{"formula": "SnIr4La2Ge3", "sg": "#115", "xc": "r2SCAN", "occupation n_4p per Ge atom": 2.8, "germanium 4p band centre (filled states only, Fermi level at zero) [eV]": -3.94}
{"formula": "BaIr2GaSi", "sg": "P4/nmm", "xc": "r2SCAN", "occupation n_4p per Ga atom": 2.0, "gallium 4p band centre (filled states only, Fermi level at zero) [eV]": -3.97, "occupation n_3p per Si atom": 2.9, "silicon 3p band centre (filled states only, Fermi level at zero) [eV]": -4.07}
{"formula": "Li6MnV3P6O24", "sg": "#1", "xc": "r2SCAN+U", "occupation n_3d per Mn atom": 5.2, "centre of gravity of the occupied Mn 3d states with respect to the top of the valence band [eV]": -2.42, "occupation n_3d per V atom": 3.0, "centre of gravity of the occupied V 3d states with respect to the top of the valence band [eV]": -3.04, "occupation n_3p per P atom": 1.0, "centre of gravity of the occupied P 3p states with respect to the top of the valence band [eV]": -6.72}
{"formula": "Au2UKSb2", "sg": "#164", "xc": "r2SCAN+rVV10", "occupation n_5d per Au atom": 9.6, "gold 5d band centre (filled states only, Fermi level at zero) [eV]": -5.04, "occupation n_5s per Sb atom": 1.6, "antimony 5s band centre (filled states only, Fermi level at zero) [eV]": -9.45, "occupation n_5p per Sb atom": 3.9, "antimony 5p band centre (filled states only, Fermi level at zero) [eV]": -2.66}
{"formula": "U3HgTl4O12", "sg": "#229", "xc": "r2SCAN", "occupation n_6d per U atom": 1.8, "centre of gravity of the occupied U 6d states with respect to the top of the valence band [eV]": -3.70, "occupation n_5f per U atom": 2.5, "centre of gravity of the occupied U 5f states with respect to the top of the valence band [eV]": -2.07, "occupation n_2p per O atom": 4.6, "centre of gravity of the occupied O 2p states with respect to the top of the valence band [eV]": -2.25}
{"formula": "NiCu2P", "sg": "R3m", "xc": "r2SCAN", "occupation n_3d per Ni atom": 8.9, "nickel 3d band centre (filled states only, Fermi level at zero) [eV]": -2.28, "occupation n_3d per Cu atom": 9.7, "copper 3d band centre (filled states only, Fermi level at zero) [eV]": -3.12, "occupation n_3p per P atom": 4.0, "phosphorus 3p band centre (filled states only, Fermi level at zero) [eV]": -5.14}
{"formula": "Sn2Bi2Te5", "sg": "#164", "xc": "r2SCAN+rVV10", "occupation n_6s per Bi atom": 2.0, "bismuth 6s band centre (filled states only, Fermi level at zero) [eV]": -11.68, "occupation n_6p per Bi atom": 2.7, "occupation n_5s per Sn atom": 1.8, "tin 5s band centre (filled states only, Fermi level at zero) [eV]": -6.57, "occupation n_5p per Sn atom": 2.1}
{"formula": "Nb2TiBa3O9", "sg": "#164", "xc": "r2SCAN+U", "occupation n_5p per Ba atom": 5.9, "barium 5p band centre (filled states only, Fermi level at zero) [eV]": -13.59, "occupation n_3d per Ti atom": 2.1, "titanium 3d band centre (filled states only, Fermi level at zero) [eV]": -4.39, "occupation n_4d per Nb atom": 2.8, "niobium 4d band centre (filled states only, Fermi level at zero) [eV]": -5.57}
{"formula": "Y6SnSi2Te3", "sg": "C2/m", "xc": "r2SCAN+rVV10", "occupation n_4d per Y atom": 2.0, "yttrium 4d band centre (filled states only, Fermi level at zero) [eV]": -2.37, "occupation n_5s per Sn atom": 1.4, "tin 5s band centre (filled states only, Fermi level at zero) [eV]": -6.98, "occupation n_5p per Sn atom": 3.2, "tin 5p band centre (filled states only, Fermi level at zero) [eV]": -1.29}
{"formula": "CsSb4O6Br", "sg": "#191", "xc": "r2SCAN+rVV10", "occupation n_5p per Cs atom": 6.0, "centre of gravity of the occupied Cs 5p states with respect to the top of the valence band [eV]": -6.24, "occupation n_5s per Sb atom": 1.5, "centre of gravity of the occupied Sb 5s states with respect to the top of the valence band [eV]": -5.96, "occupation n_5p per Sb atom": 1.6, "centre of gravity of the occupied Sb 5p states with respect to the top of the valence band [eV]": -3.43}
{"formula": "ZrKFr2OF5", "sg": "#107", "xc": "r2SCAN", "occupation n_2p per F atom": 5.7, "centre of gravity of the occupied F 2p states with respect to the top of the valence band [eV]": -3.00}
{"formula": "HgTlKF6", "sg": "#149", "xc": "r2SCAN", "occupation n_3p per K atom": 6.0, "centre of gravity of the occupied K 3p states with respect to the top of the valence band [eV]": -9.68, "occupation n_6s per Tl atom": 0.6, "centre of gravity of the occupied Tl 6s states with respect to the top of the valence band [eV]": -4.91, "occupation n_6p per Tl atom": 0.5, "centre of gravity of the occupied Tl 6p states with respect to the top of the valence band [eV]": -2.70}
{"formula": "γ-WFe2O6", "xc": "r2SCAN+U", "occupation n_3d per Fe atom": 5.6, "centre of gravity of the occupied Fe 3d states with respect to the top of the valence band [eV]": -5.69, "occupation n_5d per W atom": 2.9, "centre of gravity of the occupied W 5d states with respect to the top of the valence band [eV]": -4.61, "occupation n_2p per O atom": 5.0, "centre of gravity of the occupied O 2p states with respect to the top of the valence band [eV]": -2.90}
{"formula": "UCr2Tl2S6", "sg": "#12", "xc": "r2SCAN", "occupation n_6s per Tl atom": 1.8, "centre of gravity of the occupied Tl 6s states with respect to the top of the valence band [eV]": -5.35, "occupation n_6p per Tl atom": 0.9, "occupation n_3d per Cr atom": 4.7, "centre of gravity of the occupied Cr 3d states with respect to the top of the valence band [eV]": -2.79, "occupation n_6d per U atom": 2.4}
{"formula": "Pt8Ge2B", "sg": "#12", "xc": "r2SCAN", "occupation n_5d per Pt atom": 9.0, "platinum 5d band centre (filled states only, Fermi level at zero) [eV]": -3.51, "occupation n_4s per Ge atom": 1.4, "germanium 4s band centre (filled states only, Fermi level at zero) [eV]": -10.02, "occupation n_4p per Ge atom": 2.7, "germanium 4p band centre (filled states only, Fermi level at zero) [eV]": -5.28}
{"formula": "YZrGe", "sg": "P4/nmm", "xc": "r2SCAN", "occupation n_4p per Ge atom": 3.3, "germanium 4p band centre (filled states only, Fermi level at zero) [eV]": -2.30}
{"formula": "C5H8O5Zn", "sg": "#14", "xc": "r2SCAN+rVV10", "occupation n_2p per O atom": 4.8, "centre of gravity of the occupied O 2p states with respect to the top of the valence band [eV]": -3.53}
{"formula": "La2AuAl2", "sg": "C2/m", "xc": "r2SCAN", "occupation n_5d per La atom": 2.2, "lanthanum 5d band centre (filled states only, Fermi level at zero) [eV]": -1.76, "occupation n_4f per La atom": 0.1, "lanthanum 4f band centre (filled states only, Fermi level at zero) [eV]": -1.30, "occupation n_5d per Au atom": 9.5, "gold 5d band centre (filled states only, Fermi level at zero) [eV]": -4.99}
{"formula": "Ca2Lu2Sn2O", "sg": "I4/mmm", "xc": "r2SCAN", "occupation n_5d per Lu atom": 1.9, "lutetium 5d band centre (filled states only, Fermi level at zero) [eV]": -3.40, "occupation n_4f per Lu atom": 14, "lutetium 4f band centre (filled states only, Fermi level at zero) [eV]": -5.44, "occupation n_5s per Sn atom": 1.5, "tin 5s band centre (filled states only, Fermi level at zero) [eV]": -7.37}
{"formula": "GaCoY3", "sg": "#12", "xc": "r2SCAN", "occupation n_4p per Ga atom": 2.5, "gallium 4p band centre (filled states only, Fermi level at zero) [eV]": -1.70}
{"formula": "Al3AuPd5", "sg": "#193", "xc": "r2SCAN", "occupation n_4d per Pd atom": 9.4, "palladium 4d band centre (filled states only, Fermi level at zero) [eV]": -3.46, "occupation n_5d per Au atom": 9.6, "gold 5d band centre (filled states only, Fermi level at zero) [eV]": -5.12, "occupation n_3p per Al atom": 2.1, "aluminum 3p band centre (filled states only, Fermi level at zero) [eV]": -3.95}
{"formula": "AlGaNi2Ti2Li2", "sg": "#115", "xc": "r2SCAN", "occupation n_3d per Ti atom": 3.0, "centre of gravity of the occupied Ti 3d states with respect to the top of the valence band [eV]": -1.35, "occupation n_3d per Ni atom": 8.8, "centre of gravity of the occupied Ni 3d states with respect to the top of the valence band [eV]": -2.05, "occupation n_4s per Ga atom": 1.2, "centre of gravity of the occupied Ga 4s states with respect to the top of the valence band [eV]": -6.66}
{"formula": "VMnTlCl6", "sg": "#5", "xc": "r2SCAN+U+rVV10", "occupation n_6s per Tl atom": 2.0, "centre of gravity of the occupied Tl 6s states with respect to the top of the valence band [eV]": -3.27, "occupation n_6p per Tl atom": 0.7, "occupation n_3d per Mn atom": 5.2, "centre of gravity of the occupied Mn 3d states with respect to the top of the valence band [eV]": -2.95, "occupation n_3d per V atom": 3.4}
{"formula": "Zr2UNa2Se6", "sg": "#12", "xc": "r2SCAN+rVV10", "occupation n_6d per U atom": 2.4, "occupation n_5f per U atom": 3.0, "uranium 5f band centre (filled states only, Fermi level at zero) [eV]": -1.00, "occupation n_4d per Zr atom": 2.7, "occupation n_4p per Se atom": 4.6, "selenium 4p band centre (filled states only, Fermi level at zero) [eV]": -3.78}
{"formula": "In2NbTa3C2", "sg": "#156", "xc": "r2SCAN", "occupation n_5p per In atom": 2.2, "indium 5p band centre (filled states only, Fermi level at zero) [eV]": -3.72, "occupation n_2p per C atom": 3.2, "carbon 2p band centre (filled states only, Fermi level at zero) [eV]": -5.23}
{"formula": "magnesium nitrate", "sg": "#29", "xc": "r2SCAN", "occupation n_2p per N atom": 1.8, "centre of gravity of the occupied N 2p states with respect to the top of the valence band [eV]": -7.52, "occupation n_2p per O atom": 4.6, "centre of gravity of the occupied O 2p states with respect to the top of the valence band [eV]": -2.96}
{"formula": "CdAgO2", "sg": "#12", "xc": "r2SCAN", "occupation n_4d per Ag atom": 9.4, "centre of gravity of the occupied Ag 4d states with respect to the top of the valence band [eV]": -3.88, "occupation n_4d per Cd atom": 9.9, "centre of gravity of the occupied Cd 4d states with respect to the top of the valence band [eV]": -7.88, "occupation n_2p per O atom": 5.1, "centre of gravity of the occupied O 2p states with respect to the top of the valence band [eV]": -3.54}
{"formula": "Ti6MoRh5", "sg": "Cmmm", "xc": "r2SCAN", "occupation n_3d per Ti atom": 2.8, "titanium 3d band centre (filled states only, Fermi level at zero) [eV]": -2.74, "occupation n_4d per Mo atom": 5.6, "molybdenum 4d band centre (filled states only, Fermi level at zero) [eV]": -2.27, "occupation n_4d per Rh atom": 8.3, "rhodium 4d band centre (filled states only, Fermi level at zero) [eV]": -3.66}
{"formula": "InBePO4", "sg": "#33", "xc": "r2SCAN", "occupation n_5s per In atom": 1.6, "centre of gravity of the occupied In 5s states with respect to the top of the valence band [eV]": -2.44, "occupation n_5p per In atom": 0.7, "centre of gravity of the occupied In 5p states with respect to the top of the valence band [eV]": -3.76, "occupation n_3p per P atom": 1.1, "centre of gravity of the occupied P 3p states with respect to the top of the valence band [eV]": -7.55}
{"formula": "SnMnAg2Te4", "sg": "#121", "xc": "r2SCAN+rVV10", "occupation n_4d per Ag atom": 9.9, "centre of gravity of the occupied Ag 4d states with respect to the top of the valence band [eV]": -3.96, "occupation n_3d per Mn atom": 5.4, "centre of gravity of the occupied Mn 3d states with respect to the top of the valence band [eV]": -3.41, "occupation n_5s per Sn atom": 1.4, "centre of gravity of the occupied Sn 5s states with respect to the top of the valence band [eV]": -8.22}
{"formula": "Au5Pd6Hf", "sg": "#65", "xc": "r2SCAN", "occupation n_5d per Hf atom": 2.7, "hafnium 5d band centre (filled states only, Fermi level at zero) [eV]": -3.48, "occupation n_4d per Pd atom": 9.4, "palladium 4d band centre (filled states only, Fermi level at zero) [eV]": -2.59, "occupation n_5d per Au atom": 9.7, "gold 5d band centre (filled states only, Fermi level at zero) [eV]": -4.28}
{"formula": "Co3Be2Ge", "sg": "P-3m1", "xc": "r2SCAN", "occupation n_3d per Co atom": 8.0, "cobalt 3d band centre (filled states only, Fermi level at zero) [eV]": -1.87, "occupation n_4s per Ge atom": 1.2, "germanium 4s band centre (filled states only, Fermi level at zero) [eV]": -10.29, "occupation n_4p per Ge atom": 2.8, "germanium 4p band centre (filled states only, Fermi level at zero) [eV]": -5.08}